First-principles data

NpCu2CeO2S2 [P4mm] / r2SCAN / per-atom electron population of the occupied Ce(5d) states: 1.3 / cerium 5d band centre (filled states only, valence band top at zero): -5.41 eV / per-atom electron population of the occupied Ce(4f) states: 1.2 / cerium 4f band centre (filled states only, valence band top at zero): -0.59 eV / per-atom electron population of the occupied Cu(3d) states: 9.8 / copper 3d band centre (filled states only, valence band top at zero): -3.44 eV
Pb3Zr5Si [P6_3/mcm] / r2SCAN / per-atom electron population of the occupied Si(3p) states: 2.8 / band center ε_3p − E_F of occupied Si states: -3.03 eV
AlZnB [P3m1] / r2SCAN / per-atom electron population of the occupied Zn(3d) states: 10 / band center ε_3d − E_F of occupied Zn states: -7.83 eV / per-atom electron population of the occupied Al(3p) states: 2.2 / band center ε_3p − E_F of occupied Al states: -4.96 eV / per-atom electron population of the occupied B(2p) states: 2.7 / band center ε_2p − E_F of occupied B states: -5.12 eV
Ta2Sr6O11 [P1] / r2SCAN / per-atom electron population of the occupied Ta(5d) states: 2.4 / tantalum 5d band centre (filled states only, valence band top at zero): -3.13 eV / per-atom electron population of the occupied O(2p) states: 5.2 / oxygen 2p band centre (filled states only, valence band top at zero): -1.68 eV
Sc4SiCBi [Cmcm] / r2SCAN / per-atom electron population of the occupied Bi(6s) states: 1.6 / band center ε_6s − E_F of occupied Bi states: -11.92 eV / per-atom electron population of the occupied Bi(6p) states: 4.0 / band center ε_6p − E_F of occupied Bi states: -3.41 eV
BiAgCu4 [F-43m] / r2SCAN / per-atom electron population of the occupied Cu(3d) states: 9.8 / band center ε_3d − E_F of occupied Cu states: -2.85 eV / per-atom electron population of the occupied Ag(4d) states: 9.8 / band center ε_4d − E_F of occupied Ag states: -4.99 eV / per-atom electron population of the occupied Bi(6s) states: 1.9 / band center ε_6s − E_F of occupied Bi states: -11.05 eV
Sc4Au2In5 [P2/m] / r2SCAN / per-atom electron population of the occupied Sc(3d) states: 1.9 / band center ε_3d − E_F of occupied Sc states: -1.97 eV / per-atom electron population of the occupied Au(5d) states: 9.5 / band center ε_5d − E_F of occupied Au states: -5.52 eV / per-atom electron population of the occupied In(5s) states: 1.2 / band center ε_5s − E_F of occupied In states: -5.68 eV
SnAsN [P2_1/c] / r2SCAN+rVV10 / per-atom electron population of the occupied As(4p) states: 3.5 / band center ε_4p − E_F of occupied As states: -2.92 eV / per-atom electron population of the occupied N(2p) states: 3.0 / band center ε_2p − E_F of occupied N states: -7.53 eV
VMnF4 [P2_1/c] / r2SCAN+U / per-atom electron population of the occupied Mn(3d) states: 5.1 / manganese 3d band centre (filled states only, valence band top at zero): -3.74 eV / per-atom electron population of the occupied V(3d) states: 3.4 / vanadium 3d band centre (filled states only, valence band top at zero): -0.69 eV / per-atom electron population of the occupied F(2p) states: 5.7 / fluorine 2p band centre (filled states only, valence band top at zero): -6.51 eV
ZrCa2F8 [I-42m] / r2SCAN / per-atom electron population of the occupied Zr(4d) states: 1.4 / zirconium 4d band centre (filled states only, valence band top at zero): -2.61 eV / per-atom electron population of the occupied F(2p) states: 5.7 / fluorine 2p band centre (filled states only, valence band top at zero): -1.30 eV
Dy4Te3S4 [C2/m] / r2SCAN+rVV10 / per-atom electron population of the occupied Dy(5d) states: 1.9 / per-atom electron population of the occupied Te(5s) states: 1.8 / tellurium 5s band centre (filled states only, valence band top at zero): -10.25 eV / per-atom electron population of the occupied Te(5p) states: 4.4 / tellurium 5p band centre (filled states only, valence band top at zero): -1.82 eV / per-atom electron population of the occupied S(3p) states: 4.7
Ga2Fe7La3 [R-3m] / r2SCAN / per-atom electron population of the occupied Ga(4s) states: 1.2 / band center ε_4s − E_F of occupied Ga states: -6.71 eV / per-atom electron population of the occupied Ga(4p) states: 2.5 / band center ε_4p − E_F of occupied Ga states: -2.99 eV
C10H8Br2Fe [P2_1] / r2SCAN+rVV10 / per-atom electron population of the occupied Fe(3d) states: 6.7 / iron 3d band centre (filled states only, valence band top at zero): -0.64 eV / per-atom electron population of the occupied C(2p) states: 3.1 / per-atom electron population of the occupied H(1s) states: 0.7 / hydrogen 1s band centre (filled states only, valence band top at zero): -7.02 eV / per-atom electron population of the occupied Br(4p) states: 5.1
PuLa3S4 [C2/m] / r2SCAN / per-atom electron population of the occupied S(3p) states: 4.4 / band center ε_3p − E_F of occupied S states: -4.67 eV
NiCuTe2 [P-4m2] / r2SCAN+rVV10 / per-atom electron population of the occupied Te(5p) states: 4.3 / band center ε_5p − E_F of occupied Te states: -3.40 eV
Nd2NiMnO6 [P21/c] / r2SCAN+U / per-atom electron population of the occupied Nd(5d) states: 1.2 / neodymium 5d band centre (filled states only, valence band top at zero): -3.15 eV / per-atom electron population of the occupied Ni(3d) states: 8.2 / nickel 3d band centre (filled states only, valence band top at zero): -2.87 eV / per-atom electron population of the occupied Mn(3d) states: 4.8 / manganese 3d band centre (filled states only, valence band top at zero): -4.04 eV